First-principles data

formula & symmetry & case & method & surface energy γ [J/m²] \\
\hline
strontium rhodium silicide (SrRhSi3) & I4mm, no. 107 & (1 0 3) face & r2SCAN & 1.14 \\
RbAu3SnSi2Te6 & P3, no. 143 & (11-20) face & r²SCAN+rVV10 & 0.30 \\
Sc2GeSi & Amm2 & (110) surface & r²SCAN+rVV10 & 1.38 \\
Be2ZrGeN4 & I-42m, no. 121 & (1 0 2) face & r2SCAN & 1.74 \\
Li3InSn2 intermetallic & Cmcm, no. 63 & (1 1 0) face & r²SCAN+rVV10 & 0.55 \\
mercury zinc oxide (HgZn3O4) & Pmn21, no. 31 & (2 3 0) face & r2SCAN & 0.88 \\
Cu2Hg3Ga2S2Cl6 & C2/c, no. 15 & (0 1 0) face & r2SCAN & 0.10 \\
Ti2Nb2C3N & R-3m & (01-18) surface & r2SCAN & 1.58 \\